GaAlBP3 (space group P3m1, trigonal) (under biaxial strain of +1.5% in the (0001) plane) was studied in PBEsol on HSE06 bands + SOC, where its mobility of electrons along the normal to the strained plane at T = 300 K equals 47.18 cm2/V·s, its hole mobility at 300 K averaged over x, y and z equals 331.7 cm2/V·s, its average hole drift mobility in the plane of strain at 300 K equals 428.0 cm2/V·s and its component of the hole mobility tensor normal to the strained plane at 300 K equals 139.2 cm2/V·s. Ge2Si (space group P-3m1, trigonal) (under biaxial strain of +0.75% in the (0001) plane) was studied in PBEsol on HSE06 bands + SOC, where its mobility of electrons along the normal to the strained plane at T = 300 K equals 575.3 cm2/V·s. Within PBEsol on HSE06 bands + SOC, SnSi3 (space group R3m, rhombohedral) (under biaxial strain of -0.8% in the (0001) plane) is found to have a mobility of electrons along the normal to the strained plane at T = 300 K of 697.7 cm2/V·s. Within PBEsol on HSE06 bands + SOC, AlBN2 (space group Pm) (remark: doubtful) is found to have a mobility of electrons along the normal to the strained plane at T = 300 K of 91.86 cm2/V·s.